| Compound | Space group | System | Theory | Result |
|---|---|---|---|---|
| AuAgLi$_2$ | Fm$\bar{3}$m | - | r²SCAN+rVV10 | density of states N(E) averaged over approximately E$_F$ ± 0.2 eV 0.255 states/eV per atom; mean Fermi velocity ⟨v$_F$⟩ 10.17 10⁵ m/s |
| rock-salt barium selenide | - | under 1.5 GPa pressure | PET-OMAD-S (machine-learned potential) | longitudinal sound speed in the polycrystalline material 3.691 km s⁻¹; S-wave velocity of the polycrystalline material 2.012 km s⁻¹; elastic Debye temperature θ$_D$ 206.1 K |